* the gas-phase reaction MnCl(CO)5 → MnCl(CO)4 + CO: CCSD(T)//PBE0-D3(BJ) bond dissociation enthalpy, ΔH_298 114.2 kJ/mol
* the gas-phase reaction Hf(NMe2)3(NC4H8) → Hf(NMe2)3 + NC4H8, NC4H8: pyrrolidino: ωB97M-V//PBE0-D3(BJ) (remark: not checked against measurements) bond dissociation enthalpy, ΔH_298 390.3 kJ/mol, ΔrG (298 K, 1 bar) 338 kJ/mol, ΔrG (500 K, 1 bar) 298 kJ/mol, ΔrG (700 K, 1 bar) 259 kJ/mol
* gas-phase reaction Fe(C2H4)(CO)4 → Fe(C2H4)(CO)3 + CO: CCSD(T)//PBE0-D3(BJ) (remark: a ground state's spin is unsure; a large T1 diagnostic) bond dissociation enthalpy, ΔH_298 171.1 kJ/mol
* gas-phase reaction Sb(NEt2)3 → Sb(NEt2)2 + NEt2: ωB97M(2)//PBE0-D3(BJ) (remark: not checked against measurements) bond dissociation enthalpy, ΔH_298 235.7 kJ/mol
* gas-phase reaction BCl2(OPh) → BCl2 + OPh: ωB97M(2)//PBE0-D3(BJ) (remark: not checked against measurements) bond dissociation enthalpy, ΔH_298 488.2 kJ/mol
* gas-phase reaction AlCl2(OH) → AlCl(OH) + Cl: r²SCAN-D4//PBE0-D3(BJ) (remark: not checked against measurements) bond dissociation enthalpy, ΔH_298 480.0 kJ/mol
* gas-phase reaction Ti(OMe)4(C2H4) → Ti(OMe)4 + C2H4: PBE0-D3(BJ) (remark: not checked against measurements; a ligand is only loosely held) bond dissociation enthalpy, ΔH_298 10.6 kJ/mol, ΔS_rxn at 298 K and 1 bar 110 J/(mol K)
* gas-phase reaction LiH → Li + H: ωB97M(2)//PBE0-D3(BJ) (remark: not checked against measurements) bond dissociation enthalpy, ΔH_298 234.2 kJ/mol
* the gas-phase reaction SbH2(NEtMe) → SbH2 + NEtMe: ωB97M-V//PBE0-D3(BJ) (remark: not checked against measurements) bond dissociation enthalpy, ΔH_298 197.7 kJ/mol, ΔrG (298 K, 1 bar) 145 kJ/mol, ΔrG (500 K, 1 bar) 110 kJ/mol, ΔrG (700 K, 1 bar) 76 kJ/mol
* gas-phase reaction Mg(SH)2 → Mg(SH) + SH: r²SCAN-D4//PBE0-D3(BJ) (remark: not checked against measurements) bond dissociation enthalpy, ΔH_298 336.7 kJ/mol
* gas-phase reaction Ge(NEt2)2 → Ge(NEt2) + NEt2: CCSD(T)//PBE0-D3(BJ) (remark: not checked against measurements) bond dissociation enthalpy, ΔH_298 280.9 kJ/mol
* gas-phase reaction TaCl2(OiPr)3 → TaCl2(OiPr)2 + OiPr: CCSD(T)//PBE0-D3(BJ) (remark: not checked against measurements) bond dissociation enthalpy, ΔH_298 447.2 kJ/mol